Simulation summary

Task: estimate the r2SCAN with HSE06's shift result for amorphous Al88Hf12 oxide (remark: a learned potential made the glass).
Answer: computed Tauc gap energy ET 5.96 eV and index of refraction at 633 nm 1.731

Q: What does r2SCAN+D3 give for Se₆₃Ge₂₈Ga₉ glass (remark: a learned potential made the glass)?
A: The per-atom formation energy is -0.270 eV atom⁻¹.